Calculated properties

## AuRbBr₂Cl (C2/m)
r2SCAN+rVV10 with independent particles and HSE06's gap, where absorption reaches 1 per μm results
remark: by direct transitions alone, 0.09 eV above the indirect gap
photon energy at which the absorption coefficient reaches 1 μm⁻¹: 0.84 eV

## TiRbIO₆ (P312)
r2SCAN with independent particles and G0W0's gap, where absorption reaches 1 per μm results
remark: by direct transitions alone, 0.69 eV above the indirect gap
photon energy at which the absorption coefficient reaches 1 μm⁻¹: 5.20 eV